{"compound": "Hf6O", "space_group": "No. 148", "system": "neutral Hf vacancy (V(Hf)), 28-atom cell, O-rich", "method": "HSE06", "remark": "doubtful: it includes the strain energy of another functional's geometry", "formation energy [eV]": 2.2}
{"compound": "Mg3Y4Ru2", "space_group": "No. 10", "system": "neutral antisite Mg on the Ru sublattice (Mg(Ru)), 36-atom cell, from the pure elements", "method": "PET-MAD-S 1.6 (machine-learned potential)", "formation energy [eV]": 0.9}
{"compound": "VCrB2", "space_group": "No. 38", "system": "neutral vanadium vacancy (Vac(V)), 28-atom cell, from the pure elements", "method": "LAK", "remark": "doubtful: it includes the strain energy of another functional's geometry", "formation energy [eV]": 3.6}
{"compound": "La4Ag2O", "space_group": "No. 139", "system": "neutral interstitial H (H(i)), 35-atom cell, from the pure elements", "method": "r2SCAN+rVV10+SOC", "remark": "doubtful: it includes the strain energy of another functional's geometry", "formation energy [eV]": -0.7}
{"compound": "ZrBr2Cl", "space_group": "No. 38", "system": "neutral Br vacancy (V(Br)) (site 2 of 3), 32-atom cell, from the pure elements", "method": "optB88-vdW", "remark": "doubtful: it includes the strain energy of another functional's geometry", "formation energy [eV]": 4.1}
{"compound": "PdAu", "space_group": "No. 12", "system": "neutral interstitial H (H(i)), 36-atom cell, Au-rich", "method": "PET-OMat-S (machine-learned potential)", "formation energy [eV]": -0.1}
{"compound": "Ge7S3Se4", "space_group": "Cm", "system": "neutral Se-on-S antisite (site 1 of 3), 42-atom cell, from the pure elements", "method": "LDA", "remark": "doubtful: it includes the strain energy of another functional's geometry", "formation energy [eV]": 0.2}
{"compound": "Lu2Si2O7", "space_group": "P41212", "system": "neutral O vacancy (site 2 of 4), 44-atom cell, from the pure elements", "method": "r2SCAN", "formation energy [eV]": 6.6}